Calculated properties

* SrGe2, (11-20) film, about 8 Å thick: PBE cell length a 5.166 Å, length of lattice vector b 7.238 Å, mean nearest-neighbour distance 2.798 Å, distance between the outermost atomic planes 6.696 Å